Formula & Case & Method & Remark & Result \\
\hline
gas-phase dissociative attachment (e + CF₃OO → O₂ + CF₃⁻) & parent molecule: trifluoromethylperoxyl radical & B2GP-PLYP-D3(BJ)//ωB97X-D3(BJ) & not checked against measurements & thermochemical threshold energy at 0 K -0.22 eV \\
gaseous RhMe2 & name: dimethylrhodium & ωB97M-V//ωB97X-D3(BJ) & - & change in the anion's energy on relaxing from the neutral's geometry -0.03 eV \\
H interstitial in low-density amorphous InGaZnO₄ (5.53 g/cm³) & mean of O bonded to 2 In and 1 Zn & r2SCAN & a learned potential made the glass; not checked against measurements & energy relative to the average O site (charge +1) -0.26 eV \\
Si substituting for Co at the coincidence interface of Si-terminated CoSi2(111) with N-terminated wurtzite AlN(000-1) & one antisite atom per 1.10 nm², matched at 9:13 surface cells, rotated by 13.9°, AlN strained by 0.7% and 0.7% & r2SCAN & not checked against measurements; an idealized interface, with no sites tried inside the AlN; the conductor would break within itself first; includes a transfer of charge that parted faces wouldn't have & free-surface segregation energy from a substitutional site in bulk CoSi2 (negative if bound) (antisite atom on the AlN fracture surface) -3.94 eV \\
the reaction Ti(CH3)Cl3* + H* → TiCl3* + CH4* on Si-terminated C54-TiSi2(111) & - & r²SCAN+rVV10//rev-vdW-DF2 & the same calculation in rev-vdW-DF2 missed its lab check & activation barrier from the separately adsorbed reactants 0.85 eV \\
O vacancy in the vicinity of the a-In₃GaZn₂O₈/a-Al₂O₃ interface & at a depth of 5.4 Å in amorphous In₃GaZn₂O₈ from interface 1, with 3 In and 1 Zn nearest neighbors & HSE06 & one site in one model & net spin moment (charge state 0) 0.00 μB; shortest distance across the vacancy, In-Zn (charge state 0) 3.42 Å \\
Si & substitutional B impurity adjacent to a substitutional N impurity, charge -1, spin 1/2, about C3v symmetry, nucleus: Si with 4 Si at 2.36 Å, 5.59 Å from the atom with the most spin, mean of 3 alike & PBEsol on HSE06 geometries & sensitive to the k-mesh & net spin on the atom (in its Voronoi cell) 0.013 electrons \\
amorphous SiO2 with 4.1 OH per nm², carrying the product of O-H* + MoOCl4 → O-MoOCl3* + HCl & reaction MoOCl3* + H2 → MoHCl3(OH)*, 1.45 nm² cell & r²SCAN+rVV10 & one patch of a glass that a learned potential made; the slab has a lower form & Bader charge of the reacting Mo atom at the transition state 2.49 e; Bader charge of the reacting O atom at the transition state -0.78 e \\